According to r²SCAN, HfH2/c-BN (110) has an interfacial energy γ of 2.96 J/m^2. According to r²SCAN, CaGe on AlGaN2(000-1) has an interfacial energy γ of 1.27 J/m^2.